## Ni2KSe2 (I4/mmm), +2% biaxial strain parallel to (001), zero out-of-plane strain
PET-MAD-S 1.6 (machine-learned potential) results
strain energy: 4.367 meV/atom
average in-plane stress (tensile positive): 1.672 GPa